First-principles data

r2SCAN+rVV10 gives Cs3SrIn3I8 (R-3m) a Bader partial charge averaged over Cs sites of 0.81 e, a Bader partial charge averaged over Sr sites of 1.54 e, a Bader partial charge averaged over In sites of 0.65 e and a Bader partial charge averaged over I sites of -0.74 e.

DFT-r2SCAN predicts that potassium lithium silver chloride (KLi4Ag3Cl12) (Im-3) has a Bader partial charge averaged over K sites of 0.88 e, a Bader partial charge averaged over Li sites of 0.91 e, a Bader partial charge averaged over Ag sites of 0.89 e and a Bader partial charge averaged over Cl sites of -0.60 e.

DFT-r2SCAN predicts that Ru3Hf3SiP2 (P-62m) has a Bader partial charge averaged over Hf sites of 1.71 e, a Bader partial charge averaged over Ru sites of -0.77 e, a Bader partial charge averaged over Si sites of 0.01 e and a Bader partial charge averaged over P sites of -1.41 e.

r2SCAN+rVV10 predicts that indium antimonide (In2Sb3) (R-3m) has a Bader partial charge averaged over In sites of 0.43 e and a Bader partial charge averaged over Sb sites of -0.28 e.

DFT-r2SCAN gives gold antimonide (Au3Sb2) (R-3m) a Bader partial charge averaged over Au sites of -0.42 e and a Bader partial charge averaged over Sb sites of 0.63 e.

r2SCAN+rVV10 predicts that erbium iridium iodide (Er6IrI10) (P-1) has a Bader partial charge averaged over Er sites of 1.69 e, a Bader partial charge averaged over Ir sites of -3.12 e and a Bader partial charge averaged over I sites of -0.70 e.

r2SCAN+U predicts that barium lanthanum cobalt oxide (Ba2La2Co4O11) (P2/m) has a Bader partial charge averaged over Ba sites of 1.58 e, a Bader partial charge averaged over La sites of 2.17 e, a Bader partial charge averaged over Co sites of 1.55 e and a Bader partial charge averaged over O sites of -1.24 e.

DFT-r2SCAN gives BaSbF7 (P-1) a Bader partial charge averaged over Ba sites of 1.77 e, a Bader partial charge averaged over Sb sites of 3.41 e and a Bader partial charge averaged over F sites of -0.74 e.

DFT-r2SCAN gives yttrium manganese boride (YMnB4) (Pbam) a Bader partial charge averaged over Y sites of 1.76 e, a Bader partial charge averaged over Mn sites of 0.70 e and a Bader partial charge averaged over B sites of -0.61 e.

r2SCAN+rVV10 gives Na2CaOsCl8 (P2/m) a Bader partial charge averaged over Na sites of 0.88 e, a Bader partial charge averaged over Ca sites of 1.61 e, a Bader partial charge averaged over Os sites of 1.54 e and a Bader partial charge averaged over Cl sites of -0.61 e.

DFT-r2SCAN gives Pd2Cu8Zn (P-1) a Bader partial charge averaged over Pd sites of -0.41 e, a Bader partial charge averaged over Cu sites of 0.06 e and a Bader partial charge averaged over Zn sites of 0.33 e.

DFT-r2SCAN gives Y2IrPd3Ga4 intermetallic (P-4m2) a Bader partial charge averaged over Y sites of 1.82 e, a Bader partial charge averaged over Ir sites of -1.22 e, a Bader partial charge averaged over Pd sites of -1.07 e and a Bader partial charge averaged over Ga sites of 0.20 e.

r2SCAN+rVV10 predicts that ZrHTeBr (R3m) has a Bader partial charge averaged over Zr sites of 1.85 e, a Bader partial charge averaged over H sites of -0.57 e, a Bader partial charge averaged over Te sites of -0.67 e and a Bader partial charge averaged over Br sites of -0.62 e.

r2SCAN+U gives barium zinc nickel fluoride (BaZnNiF7) (P21/c) a Bader partial charge averaged over Ba sites of 1.77 e, a Bader partial charge averaged over Zn sites of 1.53 e, a Bader partial charge averaged over Ni sites of 1.74 e and a Bader partial charge averaged over F sites of -0.72 e.

r2SCAN+U+rVV10 gives thallium manganese chloride (Tl2MnCl6) (Fm-3m) a Bader partial charge averaged over Tl sites of 0.80 e, a Bader partial charge averaged over Mn sites of 1.66 e and a Bader partial charge averaged over Cl sites of -0.54 e.

DFT-r2SCAN predicts that CrRhPt intermetallic (C2/m) has a Bader partial charge averaged over Cr sites of 0.97 e, a Bader partial charge averaged over Rh sites of -0.34 e and a Bader partial charge averaged over Pt sites of -0.63 e.

DFT-r2SCAN predicts that Zr2ZnN (Cmcm) has a Bader partial charge averaged over Zr sites of 1.47 e, a Bader partial charge averaged over Zn sites of -0.96 e and a Bader partial charge averaged over N sites of -1.97 e.

r2SCAN+U predicts that lithium thallium nickel fluoride (LiTlNiF6) (P42nm) has a Bader partial charge averaged over Li sites of 0.93 e, a Bader partial charge averaged over Tl sites of 1.95 e, a Bader partial charge averaged over Ni sites of 1.51 e and a Bader partial charge averaged over F sites of -0.73 e.

DFT-r2SCAN gives Rh6Sn3B2Bi2 (P-62m) a Bader partial charge averaged over Rh sites of -0.50 e, a Bader partial charge averaged over Sn sites of 0.67 e, a Bader partial charge averaged over B sites of 0.11 e and a Bader partial charge averaged over Bi sites of 0.39 e.

DFT-r2SCAN gives chromium nickel boride (CrNiB3) (Cmcm) a Bader partial charge averaged over Cr sites of 1.14 e, a Bader partial charge averaged over Ni sites of 0.26 e and a Bader partial charge averaged over B sites of -0.47 e.

r2SCAN+rVV10 predicts that thallium indium protactinium sulfide (Tl2InPaS5) (Cmc21) has a Bader partial charge averaged over Tl sites of 0.62 e, a Bader partial charge averaged over In sites of 1.34 e, a Bader partial charge averaged over Pa sites of 2.33 e and a Bader partial charge averaged over S sites of -0.98 e.

DFT-r2SCAN gives Ca8Au2Bi intermetallic (C2/m) a Bader partial charge averaged over Ca sites of 1.16 e, a Bader partial charge averaged over Au sites of -3.44 e and a Bader partial charge averaged over Bi sites of -2.43 e.

DFT-r2SCAN gives nickel gallium americium sulfide (NiGaAm3S7) (P63) a Bader partial charge averaged over Ni sites of 0.80 e, a Bader partial charge averaged over Ga sites of 1.31 e, a Bader partial charge averaged over Am sites of 1.78 e and a Bader partial charge averaged over S sites of -1.07 e.

r2SCAN+rVV10 gives GaHgSbTe (R3m) a Bader partial charge averaged over Hg sites of 0.06 e, a Bader partial charge averaged over Ga sites of 0.46 e, a Bader partial charge averaged over Sb sites of -0.20 e and a Bader partial charge averaged over Te sites of -0.32 e.

r2SCAN+U predicts that thallium calcium plutonium bromide (TlCa2PuBr8) (P2/m) has a Bader partial charge averaged over Tl sites of 0.70 e, a Bader partial charge averaged over Ca sites of 1.59 e, a Bader partial charge averaged over Pu sites of 1.97 e and a Bader partial charge averaged over Br sites of -0.73 e.

r2SCAN+U+rVV10 predicts that C7H14MnO12 (P-1) has a Bader partial charge averaged over Mn sites of 1.63 e, a Bader partial charge averaged over H sites of 0.57 e, a Bader partial charge averaged over C sites of 0.80 e and a Bader partial charge averaged over O sites of -1.26 e.

r2SCAN+U gives YbFe4Cm3O12 (Pm) a Bader partial charge averaged over Yb sites of 2.16 e, a Bader partial charge averaged over Fe sites of 1.88 e, an average Bader charge of Cm of 2.12 e and a Bader partial charge averaged over O sites of -1.34 e.

DFT-r2SCAN gives Ca3Au3Al intermetallic (C2/m) a Bader partial charge averaged over Ca sites of 1.40 e, a Bader partial charge averaged over Au sites of -1.84 e and a Bader partial charge averaged over Al sites of 1.33 e.

r2SCAN+rVV10 gives lanthanum europium telluride (LaEuTe2) (R-3m) a Bader partial charge averaged over La sites of 1.55 e, a Bader partial charge averaged over Eu sites of 1.34 e and a Bader partial charge averaged over Te sites of -1.45 e.

DFT-r2SCAN gives La3Al4Sn2 intermetallic (P-62m) a Bader partial charge averaged over La sites of 1.25 e, a Bader partial charge averaged over Al sites of -0.18 e and a Bader partial charge averaged over Sn sites of -1.51 e.

r2SCAN+rVV10 gives C16H18RuS2 (P-1) a Bader partial charge averaged over Ru sites of 0.76 e, a Bader partial charge averaged over C sites of -0.07 e, a Bader partial charge averaged over H sites of 0.04 e and a Bader partial charge averaged over S sites of -0.22 e.

r2SCAN+U predicts that copper manganese oxide (CuMn3O8) (R-3m) has a Bader partial charge averaged over Cu sites of 1.41 e, a Bader partial charge averaged over Mn sites of 1.99 e and a Bader partial charge averaged over O sites of -0.92 e.